Simulation summary

When NaLiTa2O6 [#146] (ordered, space group R3, 50% unlike pairs) is calculated with LDA (remark: doubtful: it includes the strain energy of another functional's geometry), the energy relative to the R3 order with 100% unlike pairs is 169.5 meV/atom.